First-principles data

rVV10 run on CrMnSe4 in P2/m finished: minimum optical phonon frequency ω_min at the Γ point (imaginary modes negative) = 101.5 cm^-1
SevenNet-l3i5 (machine-learned potential) run on TaW5Mo6 in Immm finished: minimum optical phonon frequency ω_min at the Γ point (imaginary modes negative) = 90.48 cm^-1
MACE-MPA-0 (machine-learned potential) run on Ag2CuIn4 in C2/m finished: minimum optical phonon frequency ω_min at the Γ point (imaginary modes negative) = 43.64 cm^-1
DFT (PBEsol) run on Mg2Rh2Al in P4/mbm finished: minimum optical phonon frequency ω_min at the Γ point (imaginary modes negative) = 99.03 cm^-1
PET-MAD-S 1.6 (machine-learned potential) run on HfMo2Ga2 in P4/mbm finished: minimum optical phonon frequency ω_min at the Γ point (imaginary modes negative) = 75.09 cm^-1
DFT (PBEsol) run on HfTa2MoC3 in R3m finished: minimum optical phonon frequency ω_min at the Γ point (imaginary modes negative) = 66.76 cm^-1
PET-OMAD-S (machine-learned potential) run on LaAu4AgGa2 in R-3m finished: minimum optical phonon frequency ω_min at the Γ point (imaginary modes negative) = 44.64 cm^-1
PET-OMat-S (machine-learned potential) run on V2TaNb2C5 in C2/m finished: minimum optical phonon frequency ω_min at the Γ point (imaginary modes negative) = 127.5 cm^-1
DFT (PBEsol) run on Zr3Co2Cu3 in P-62m finished: minimum optical phonon frequency ω_min at the Γ point (imaginary modes negative) = 95.23 cm^-1
DFT (PBEsol) run on ScCoH3 in Cmcm finished: minimum optical phonon frequency ω_min at the Γ point (imaginary modes negative) = 175.4 cm^-1
PET-OMat-S (machine-learned potential) run on Pt4Cu3Al3 in P3m1 finished: minimum optical phonon frequency ω_min at the Γ point (imaginary modes negative) = 38.01 cm^-1
MACE-MPA-0 (machine-learned potential) run on Mg4Ag3Sn in R-3m finished: minimum optical phonon frequency ω_min at the Γ point (imaginary modes negative) = 51.96 cm^-1